Relaxed structures from a DFT study of these cases:
- an O vacancy with added N near the interface of amorphous SiO2 on β-Ga2O3(-201)
- an O vacancy near the interface of amorphous SiO2 on β-Ga2O3(-201)

They can include metastable forms and reference structures, such as a clean host or a free molecule. Learned potentials proposed many of the starting structures, and made any amorphous part.

A periodic cell (Ga60NO155Si33, charge +3, net moment 2 μB), relaxed in r2SCAN:
249
Lattice="10.5862 0 0 0.3246 10.5813 0 0 0 27.0751" pbc="T T T"
Ga 8.019 0.582 0.335
Ga 4.098 6.84 0.348
Ga 10.304 2.882 0.584
Ga 1.779 4.767 0.662
O 9.798 1.109 0.823
O 3.523 5.17 0.901
O 5.828 7.165 0.93
O 8.071 9.388 0.871
O 8.995 6.525 1.001
O 2.06 0.354 1.225
O 1.43 3.061 1.178
O 10.775 8.889 1.233
Ga 6.399 8.834 1.278
O 6.967 1.627 1.378
O 6.317 4.485 1.438
O 3.036 8.014 1.385
O 4.116 2.379 1.452
O 9.11 3.847 1.539
O 5.147 10.1 1.476
O 0.86 5.974 1.678
Ga 0.179 0.088 2.246
Ga 7.48 3.229 2.225
Ga 4.579 4.082 2.174
Ga 9.06 8.457 2.232
Ga 5.333 1.197 2.259
Ga 6.607 6.101 2.33
Ga 2.492 2.098 2.414
Ga 1.472 7.557 2.405
Ga 3.537 9.615 2.384
Ga 9.719 5.452 2.48
O 7.234 8.002 2.965
O 9.557 10.047 3.242
O 0.811 1.508 3.336
O 1.727 9.317 3.314
O 3.516 0.738 3.439
O 5.813 2.86 3.37
O 7.992 5.32 3.428
O 5.127 5.642 3.439
O 10.071 7.287 3.384
O 3.049 3.651 3.467
O 6.367 0.122 3.63
O 8.529 2.298 3.654
O 0.135 4.393 3.734
O 4.554 8.555 3.664
O 2.331 6.547 3.776
Ga 8.059 0.598 4.107
Ga 10.242 2.685 4.162
Ga 1.858 4.821 4.172
Ga 4.063 6.883 4.207
Ga 6.223 9.046 4.217
Ga 5.666 3.037 5.127
Ga 9.974 7.304 5.237
Ga 1.586 9.416 5.186
Ga 3.444 0.94 5.268
Ga 7.803 5.221 5.256
O 1.05 7.779 5.847
O 3.248 9.852 5.847
O 5.12 1.426 5.882
O 7.294 3.556 5.872
O 9.478 5.654 5.895
O 0.12 0.01 6.044
O 7.953 0.676 6.011
O 6.626 6.416 6.018
O 8.783 8.484 6.005
O 2.282 2.13 6.065
O 10.124 2.796 6.06
O 1.722 4.912 6.064
O 3.887 7.012 6.072
O 6.068 9.162 6.062
O 4.649 4.071 6.332
Ga 6.169 0.301 7.043
Ga 8.386 2.423 7.003
Ga 2.103 6.681 7.032
Ga 9.453 10.008 7.005
Ga 0.753 1.529 7.065
Ga 2.825 3.667 7.093
Ga 10.507 4.552 7.082
Ga 5.095 5.881 7.088
Ga 7.265 7.906 7.077
Ga 4.264 8.834 7.097
O 6.797 1.882 8.046
Ga 5.519 3.159 7.994
O 9.542 1.201 8.086
O 1.111 3.316 8.128
O 3.298 5.431 8.061
O 0.57 6.077 8.116
O 5.482 7.589 8.079
O 2.721 8.205 8.089
O 7.666 9.664 8.084
O 4.922 10.373 8.113
O 8.965 3.924 8.163
O 8.259 6.814 8.342
O 10.429 8.965 8.302
O 1.761 0.521 8.393
O 3.842 2.657 8.422
O 6.094 4.828 8.394
Ga 9.966 7.269 8.822
Ga 1.556 9.4 8.839
Ga 7.81 5.119 8.932
Ga 3.47 0.952 9.009
Ga 9.418 1.339 9.91
Ga 3.124 5.579 9.876
Ga 5.297 7.699 9.918
Ga 7.467 9.785 9.925
Ga 1.023 3.426 9.978
O 4.791 6.024 10.463
O 6.991 8.099 10.488
O 9.131 10.31 10.491
O 0.45 1.814 10.623
O 2.659 3.957 10.604
O 4.173 8.947 10.605
O 2.046 6.83 10.68
O 9.824 7.318 10.707
O 1.326 9.47 10.691
O 5.965 0.323 10.824
O 10.427 4.629 10.795
O 7.703 5.185 10.825
O 3.318 1.21 10.869
O 8.337 2.339 11.277
O 5.541 3.24 11.289
Ga 0.549 6.228 11.598
Ga 10.249 9.2 11.626
Ga 7.994 7.017 11.676
Ga 2.672 8.403 11.695
Ga 6.536 1.753 11.826
Ga 8.961 4.178 11.846
Ga 5.585 5.03 11.812
Ga 1.545 0.75 11.937
Ga 4.684 10.318 11.872
Ga 3.6 2.935 11.951
O 8.707 8.636 12.519
O 10.437 0.195 12.682
O 6.376 6.42 12.691
O 2.98 10.02 12.674
O 0.775 7.879 12.818
O 2.002 2.361 12.91
O 1.37 5.185 12.928
O 3.69 7.346 12.904
Ga 9.178 1.431 12.959
O 4.138 4.507 13.009
N 4.806 1.514 13.136
O 8.903 5.877 13.057
O 5.756 9.346 13.154
O 7.509 0.781 13.328
O 9.694 3.161 13.313
Ga 2.989 5.834 13.547
Ga 7.524 9.504 13.57
Ga 0.887 3.572 13.722
Ga 5.397 7.627 13.738
O 4.82 1.468 14.347
Si 8.475 6.567 14.536
Si 0.655 7.868 14.455
O 7.412 7.818 14.571
O 1.779 6.765 14.976
O 9.871 7.24 15.048
O 0.962 9.355 14.973
O 0.863 4.181 15.435
O 4.734 7.26 15.373
O 7.951 5.329 15.516
O 9.31 0.42 15.613
O 7.716 2.615 15.774
Si 1.575 5.48 16.036
O 3.181 5.187 16.104
Si 0.56 10.455 16.088
O 1.197 1.18 16.254
Si 7.263 4.087 16.272
O 5.66 4.164 16.275
Si 8.148 1.188 16.47
O 3.352 2.744 16.641
Si 4.762 8.028 16.758
O 6.876 0.281 16.87
Si 4.139 4.123 16.873
O 3.828 9.377 16.86
O 6.303 8.447 17.131
O 0.791 6.054 17.292
Si 2.11 1.985 17.362
O 0.537 9.626 17.452
O 8.906 1.635 17.824
O 7.838 4.108 17.946
O 4.146 7.126 17.976
Si 6.705 9.745 17.999
O 2.858 0.979 18.348
O 1.235 2.977 18.311
Si 3.743 10.061 18.348
O 4.256 4.551 18.436
O 9.052 6.29 18.634
Si 10.69 6.309 18.73
O 6.345 6.155 18.777
O 5.323 10.12 18.814
Si 8.371 2.702 18.879
Si 4.721 6.02 18.984
Si 0.948 9.244 18.973
O 7.961 9.486 18.996
Si 7.747 5.489 19.071
O 2.552 9.319 19.194
O 0.54 7.723 19.288
O 6.976 2.274 19.536
Si 0.61 3.532 19.712
O 0.612 5.144 19.7
O 9.623 3.088 19.772
O 10.507 10.171 19.836
Si 8.959 9.821 20.251
O 7.751 4.834 20.512
O 4.248 6.248 20.489
O 8.027 0.509 21.025
Si 6.836 1.581 21.035
O 1.328 3.09 21.059
O 5.383 0.927 21.203
O 9.058 8.589 21.289
O 3.232 10.339 21.709
Si 7.184 4.363 21.994
Si 4.306 5.697 22.03
O 7.217 2.749 22.078
O 5.64 4.78 22.12
Si 4.067 0.848 22.153
O 3.478 2.335 22.217
O 2.953 4.849 22.324
Si 2.273 3.381 22.353
O 0.845 8.833 22.53
Si 9.786 8.698 22.75
Si 2.125 9.813 22.836
O 8.194 5.019 23.045
O 4.468 6.922 23.052
O 1.166 0.612 23.362
O 9.227 10.06 23.444
O 4.585 0.478 23.634
O 9.277 7.394 23.56
O 1.393 3.146 23.716
O 3.059 9.214 24.008
Si 8.241 6.254 24.103
O 6.715 6.676 24.324
Si 0.852 1.777 24.408
Si 5.203 7.206 24.492
O 9.853 1.651 24.719
Si 4.381 9.933 24.653
O 5.478 8.783 24.816
Si 8.957 0.267 24.853
O 8.764 5.745 25.527
O 7.636 0.709 25.638
O 4.254 6.631 25.645
O 1.551 1.514 25.869
O 9.924 9.714 25.853
O 3.701 0.04 26.077
O 0.243 7.239 26.263
O 1.798 9.421 26.314
Si 0.37 8.795 26.646
Si 2.211 0.239 26.654
O 0.166 4.627 26.673
Si 9.81 6.032 26.702

A periodic cell (Ga60NO155Si33, charge +4, net moment 1 μB), relaxed in r2SCAN:
249
Lattice="10.5862 0 0 0.3246 10.5813 0 0 0 27.0751" pbc="T T T"
Ga 8.031 0.564 0.324
Ga 4.108 6.825 0.345
Ga 10.318 2.868 0.568
Ga 1.79 4.755 0.652
O 9.805 1.098 0.819
O 3.532 5.156 0.903
O 5.836 7.148 0.932
O 8.083 9.372 0.864
O 9.01 6.514 0.998
O 2.067 0.35 1.219
O 1.436 3.054 1.184
O 10.789 8.881 1.227
Ga 6.41 8.817 1.261
O 6.981 1.606 1.373
O 4.123 2.364 1.442
O 6.33 4.474 1.432
O 3.046 8 1.38
O 9.128 3.829 1.537
O 5.157 10.084 1.465
O 0.875 5.956 1.68
Ga 0.187 0.077 2.237
Ga 5.342 1.181 2.24
Ga 7.494 3.213 2.206
Ga 4.59 4.067 2.158
Ga 9.072 8.442 2.222
Ga 6.618 6.088 2.33
Ga 2.501 2.084 2.408
Ga 1.483 7.544 2.396
Ga 3.546 9.601 2.37
Ga 9.733 5.436 2.47
O 7.244 7.991 2.963
O 9.566 10.033 3.238
O 0.82 1.492 3.336
O 5.824 2.843 3.348
O 1.741 9.304 3.308
O 3.528 0.724 3.435
O 8.007 5.308 3.426
O 5.143 5.624 3.445
O 10.086 7.276 3.375
O 3.065 3.632 3.47
O 6.366 0.117 3.639
O 8.53 2.292 3.66
O 0.141 4.386 3.742
O 4.557 8.545 3.666
O 2.339 6.538 3.779
Ga 8.067 0.586 4.093
Ga 10.249 2.673 4.148
Ga 1.871 4.807 4.157
Ga 4.074 6.869 4.199
Ga 6.23 9.034 4.206
Ga 5.675 3.028 5.094
Ga 7.817 5.198 5.248
Ga 9.992 7.288 5.221
Ga 1.614 9.397 5.175
Ga 3.462 0.928 5.258
O 5.131 1.433 5.899
O 7.288 3.54 5.887
O 9.484 5.647 5.899
O 1.06 7.77 5.852
O 3.267 9.845 5.859
O 7.973 0.654 6.009
O 6.643 6.393 6.023
O 8.808 8.46 6.012
O 2.305 2.111 6.075
O 10.137 2.779 6.054
O 1.735 4.901 6.059
O 3.902 7.002 6.072
O 6.08 9.143 6.063
O 0.478 10.568 6.051
O 4.656 4.064 6.31
Ga 6.193 0.281 7.028
Ga 8.409 2.4 7.002
Ga 2.116 6.67 7.021
Ga 9.482 9.989 6.99
Ga 0.771 1.512 7.057
Ga 2.837 3.658 7.083
Ga 10.52 4.538 7.062
Ga 5.108 5.867 7.08
Ga 7.285 7.881 7.061
Ga 4.281 8.82 7.1
Ga 5.546 3.135 7.895
O 6.817 1.854 8.048
O 9.577 1.178 8.084
O 1.125 3.302 8.116
O 3.311 5.424 8.061
O 0.586 6.056 8.121
O 5.493 7.562 8.087
O 2.734 8.191 8.095
O 7.683 9.63 8.073
O 4.952 10.36 8.131
O 8.983 3.915 8.152
O 10.44 8.956 8.319
O 1.794 0.521 8.418
O 3.876 2.671 8.431
O 6.094 4.795 8.396
O 8.256 6.798 8.365
Ga 9.975 7.25 8.8
Ga 1.574 9.396 8.83
Ga 7.811 5.088 8.924
Ga 3.506 0.968 8.994
Ga 9.456 1.319 9.909
Ga 1.019 3.411 9.948
Ga 3.126 5.571 9.868
Ga 5.304 7.62 9.919
Ga 7.49 9.719 9.895
O 4.801 5.946 10.503
O 6.974 8.069 10.525
O 9.12 10.304 10.496
O 0.504 1.786 10.614
O 2.651 3.948 10.595
O 4.16 8.881 10.579
O 2.045 6.812 10.691
O 9.816 7.304 10.701
O 1.324 9.481 10.7
O 5.999 0.273 10.84
O 10.428 4.598 10.795
O 7.677 5.155 10.841
O 3.425 1.232 10.91
O 8.333 2.43 11.006
Ga 6.762 1.71 11.648
Ga 0.524 6.215 11.578
Ga 10.233 9.201 11.612
O 5.548 3.092 11.675
Ga 7.998 6.966 11.673
Ga 2.647 8.394 11.693
Ga 8.953 4.083 11.785
Ga 4.686 10.258 11.762
Ga 1.514 0.741 11.927
Ga 3.542 2.966 11.948
Ga 5.578 4.984 11.896
O 8.701 8.627 12.513
O 3.002 10.047 12.646
O 10.424 0.185 12.707
O 6.361 6.399 12.731
O 0.772 7.904 12.812
O 1.998 2.349 12.927
O 1.33 5.192 12.921
O 3.67 7.365 12.915
O 4.064 4.517 13.031
O 8.901 5.879 13.066
O 5.706 9.371 13.134
O 7.481 0.808 13.285
O 9.667 3.082 13.302
Ga 9.249 1.292 13.475
Ga 2.936 5.867 13.548
Ga 7.478 9.494 13.497
N 4.495 1.405 13.737
Ga 0.856 3.583 13.699
Ga 5.378 7.631 13.746
Si 0.625 7.902 14.444
Si 8.451 6.602 14.518
O 7.372 7.85 14.548
O 4.721 1.127 14.816
O 1.732 6.785 14.967
O 9.828 7.316 15.036
O 0.945 9.394 14.974
O 0.852 4.184 15.415
O 4.707 7.285 15.381
O 9.352 0.623 15.474
O 7.941 5.382 15.526
O 7.655 2.669 15.757
Si 1.528 5.499 16.031
O 3.136 5.251 16.132
Si 0.599 10.527 16.064
O 1.243 1.235 16.219
O 5.635 4.242 16.271
Si 7.237 4.157 16.285
Si 8.139 1.27 16.458
O 3.359 2.813 16.619
O 6.94 0.275 16.832
Si 4.751 8.063 16.76
O 3.827 9.424 16.834
Si 4.12 4.204 16.885
O 6.3 8.475 17.109
O 0.703 6.062 17.26
Si 2.129 2.054 17.357
O 0.437 9.762 17.441
O 8.939 1.709 17.775
O 7.816 4.146 17.945
O 4.138 7.188 17.996
Si 6.718 9.759 17.986
O 2.893 1.044 18.321
O 1.242 3.034 18.297
Si 3.744 10.115 18.323
O 4.239 4.608 18.447
O 9.022 6.33 18.658
Si 10.657 6.351 18.718
O 6.325 6.201 18.804
O 5.33 10.163 18.774
Si 8.384 2.742 18.873
Si 0.907 9.319 18.949
Si 4.699 6.076 19.012
O 7.961 9.503 18.989
Si 7.721 5.524 19.092
O 2.513 9.399 19.132
O 0.521 7.786 19.207
O 7.005 2.253 19.509
Si 0.624 3.588 19.71
O 0.615 5.202 19.687
O 9.64 3.127 19.754
O 10.478 10.216 19.845
Si 8.939 9.828 20.269
O 7.733 4.825 20.508
O 4.215 6.291 20.51
Si 6.811 1.587 21.022
O 1.346 3.135 21.045
O 7.976 0.489 21.053
O 5.34 0.969 21.152
O 9.069 8.578 21.276
O 3.216 10.354 21.691
Si 7.162 4.368 21.999
Si 4.291 5.722 22.049
Si 4.053 0.86 22.143
O 7.189 2.755 22.06
O 5.623 4.8 22.106
O 3.459 2.343 22.251
O 2.945 4.868 22.348
Si 2.264 3.4 22.37
O 0.851 8.833 22.515
Si 9.796 8.684 22.743
Si 2.123 9.82 22.831
O 8.178 5.015 23.044
O 4.474 6.946 23.065
O 1.162 0.615 23.364
O 9.226 10.041 23.435
O 9.295 7.374 23.544
O 4.616 0.454 23.597
O 1.358 3.156 23.711
O 3.067 9.225 23.994
Si 8.246 6.253 24.101
O 6.729 6.701 24.32
Si 0.83 1.781 24.404
Si 5.212 7.214 24.507
Si 4.387 9.945 24.645
O 9.83 1.644 24.702
Si 8.951 0.25 24.844
O 5.467 8.788 24.859
O 8.772 5.739 25.522
O 7.628 0.68 25.631
O 4.269 6.607 25.646
O 9.936 9.707 25.844
O 1.516 1.524 25.875
O 3.693 0.087 26.048
O 0.257 7.232 26.259
O 1.812 9.422 26.308
Si 2.206 0.251 26.644
Si 0.384 8.789 26.638
O 0.177 4.618 26.666
Si 9.822 6.024 26.694

A periodic cell (Ga60NO155Si33, charge +2, net moment 1 μB), relaxed in r2SCAN:
249
Lattice="10.5862 0 0 0.3246 10.5813 0 0 0 27.0751" pbc="T T T"
Ga 8.008 0.614 0.373
Ga 4.098 6.861 0.361
Ga 10.288 2.898 0.618
Ga 1.777 4.777 0.681
O 9.8 1.117 0.83
O 3.526 5.181 0.875
O 5.839 7.192 0.912
O 8.068 9.412 0.887
O 8.974 6.52 1.007
O 1.438 3.051 1.138
O 2.067 0.352 1.232
Ga 6.394 8.86 1.306
O 10.76 8.901 1.252
O 6.961 1.653 1.419
O 3.035 8.029 1.403
O 4.129 2.396 1.478
O 6.314 4.49 1.454
O 5.149 10.128 1.512
O 9.097 3.855 1.569
O 0.853 5.991 1.684
Ga 4.578 4.103 2.214
Ga 0.172 0.103 2.27
Ga 5.332 1.228 2.326
Ga 7.463 3.253 2.292
Ga 6.609 6.119 2.318
Ga 9.049 8.495 2.271
Ga 2.49 2.116 2.412
Ga 1.471 7.569 2.425
Ga 3.538 9.631 2.41
Ga 9.711 5.469 2.495
O 7.227 8.019 2.973
O 0.808 1.537 3.329
O 1.715 9.336 3.326
O 9.545 10.079 3.269
O 3.006 3.687 3.421
O 7.983 5.33 3.436
O 5.106 5.694 3.388
O 10.061 7.305 3.395
O 3.509 0.757 3.455
O 5.805 2.889 3.451
O 6.374 0.127 3.645
O 8.537 2.309 3.675
O 10.719 4.41 3.74
O 4.548 8.567 3.68
O 2.322 6.565 3.796
Ga 8.046 0.628 4.16
Ga 10.244 2.705 4.185
Ga 1.855 4.838 4.205
Ga 4.058 6.892 4.233
Ga 6.216 9.06 4.239
Ga 5.632 3.085 5.249
Ga 1.569 9.435 5.204
Ga 3.454 0.943 5.288
Ga 7.81 5.222 5.268
Ga 9.964 7.322 5.256
O 5.122 1.426 5.895
O 7.306 3.569 5.892
O 9.481 5.669 5.91
O 1.04 7.796 5.865
O 3.233 9.86 5.857
O 0.092 0.039 6.029
O 6.624 6.417 6.014
O 8.766 8.515 5.991
O 7.918 0.724 6.057
O 2.297 2.142 6.077
O 10.122 2.817 6.074
O 4.482 4.259 6.075
O 1.7 4.924 6.081
O 3.88 7.044 6.087
O 6.053 9.179 6.072
Ga 2.11 6.68 7.037
Ga 9.429 10.038 7.014
Ga 6.135 0.367 7.109
Ga 0.742 1.563 7.059
Ga 8.339 2.463 7.064
Ga 2.933 3.673 7.069
Ga 10.543 4.553 7.082
Ga 5.092 5.801 7.057
Ga 7.24 7.926 7.063
Ga 4.266 8.812 7.081
O 9.535 1.218 8.087
O 1.147 3.313 8.129
O 3.301 5.419 8.064
O 0.581 6.084 8.135
O 5.489 7.566 8.059
O 2.721 8.201 8.107
O 7.654 9.674 8.076
O 4.898 10.356 8.119
O 6.819 1.88 8.203
O 8.996 3.945 8.186
O 6.117 4.757 8.345
O 8.265 6.845 8.318
O 10.42 8.979 8.294
O 1.728 0.52 8.362
O 3.94 2.64 8.393
Ga 9.973 7.28 8.814
Ga 1.549 9.401 8.832
Ga 5.628 3.086 8.939
Ga 7.816 5.159 8.877
Ga 3.427 0.954 8.96
Ga 9.387 1.333 9.906
Ga 3.102 5.564 9.873
Ga 5.292 7.724 9.884
Ga 7.466 9.782 9.915
Ga 1.024 3.405 9.972
O 4.781 6.041 10.4
O 6.994 8.09 10.467
O 9.133 10.292 10.489
O 0.419 1.806 10.62
O 2.666 3.926 10.607
O 4.186 8.953 10.616
O 2.053 6.815 10.706
O 9.83 7.305 10.698
O 1.329 9.458 10.69
O 5.968 0.331 10.77
O 3.241 1.175 10.81
O 5.647 3.271 10.846
O 10.44 4.612 10.822
O 7.709 5.185 10.792
O 8.323 2.321 11.294
Ga 0.551 6.215 11.612
Ga 10.243 9.181 11.621
Ga 5.632 5.014 11.666
Ga 7.993 7.013 11.658
Ga 2.697 8.41 11.689
Ga 8.953 4.156 11.835
Ga 1.526 0.715 11.905
Ga 6.505 1.741 11.856
Ga 4.697 10.372 11.866
Ga 3.526 2.864 12.011
O 8.706 8.603 12.516
O 6.373 6.396 12.64
O 10.435 0.167 12.678
O 2.996 10.025 12.673
O 0.767 7.856 12.815
N 4.874 1.737 12.931
O 1.927 2.329 12.925
O 4.217 4.49 12.873
O 1.403 5.152 12.938
O 3.695 7.337 12.904
Ga 9.176 1.407 12.952
O 8.907 5.852 13.043
O 5.763 9.349 13.137
O 9.664 3.148 13.324
O 7.556 0.72 13.39
Ga 3.046 5.781 13.473
Ga 7.531 9.488 13.573
Ga 0.848 3.558 13.737
Ga 5.412 7.618 13.698
O 4.839 1.615 14.204
Si 0.656 7.845 14.449
Si 8.477 6.541 14.518
O 7.407 7.781 14.554
O 1.786 6.76 14.97
O 9.87 7.214 15.044
O 0.962 9.333 14.967
O 4.757 7.262 15.349
O 0.836 4.179 15.447
O 7.954 5.301 15.503
O 9.312 0.373 15.647
O 7.737 2.587 15.769
O 3.199 5.144 16.025
Si 1.591 5.474 16.006
Si 0.563 10.418 16.094
Si 7.267 4.056 16.248
O 1.19 1.147 16.277
O 5.664 4.124 16.258
Si 8.141 1.157 16.465
O 3.337 2.718 16.658
Si 4.774 8.021 16.733
Si 4.139 4.093 16.837
O 6.861 0.269 16.879
O 3.841 9.369 16.858
O 6.31 8.431 17.138
O 0.857 6.041 17.302
Si 2.104 1.954 17.377
O 0.555 9.569 17.449
O 8.882 1.601 17.835
O 7.832 4.083 17.935
O 4.149 7.11 17.944
Si 6.704 9.73 18.004
O 1.221 2.937 18.33
O 2.853 0.949 18.367
O 4.245 4.543 18.397
Si 3.747 10.035 18.351
O 9.063 6.263 18.588
O 6.349 6.133 18.747
Si 10.702 6.283 18.713
O 5.324 10.096 18.828
Si 8.348 2.68 18.873
Si 4.723 6.004 18.949
Si 7.755 5.472 19.04
Si 0.959 9.205 18.973
O 7.963 9.478 19.004
O 2.563 9.277 19.195
O 0.534 7.692 19.305
O 6.949 2.274 19.544
Si 0.584 3.506 19.715
O 0.593 5.116 19.694
O 9.597 3.068 19.77
O 10.524 10.147 19.827
Si 8.972 9.823 20.246
O 7.759 4.845 20.497
O 4.258 6.232 20.459
O 8.066 0.534 21.005
Si 6.85 1.579 21.044
O 1.28 3.081 21.079
O 5.423 0.88 21.254
O 9.049 8.608 21.306
O 3.249 10.314 21.707
Si 7.196 4.372 21.979
Si 4.31 5.688 22.002
Si 4.065 0.846 22.149
O 3.484 2.336 22.113
O 7.232 2.758 22.075
O 5.648 4.777 22.101
Si 2.277 3.37 22.331
O 2.956 4.839 22.29
O 0.836 8.834 22.536
Si 9.776 8.719 22.767
Si 2.121 9.811 22.83
O 8.201 5.036 23.03
O 4.457 6.908 23.031
O 1.161 0.624 23.313
O 9.229 10.087 23.461
O 9.257 7.416 23.573
O 4.502 0.554 23.674
O 1.449 3.132 23.723
O 3.04 9.223 24.017
Si 8.233 6.259 24.106
O 6.699 6.654 24.32
Si 0.894 1.761 24.407
Si 5.199 7.225 24.463
Si 4.374 9.935 24.647
O 9.897 1.652 24.743
O 5.509 8.812 24.682
Si 8.975 0.285 24.881
O 8.757 5.746 25.526
O 4.246 6.724 25.643
O 7.66 0.748 25.663
O 1.629 1.465 25.834
O 9.925 9.713 25.86
O 4.056 10.529 26.118
O 10.806 7.243 26.275
O 1.793 9.399 26.333
Si 2.235 0.2 26.671
O 0.15 4.635 26.69
Si 9.792 6.032 26.717
Si 0.357 8.793 26.67
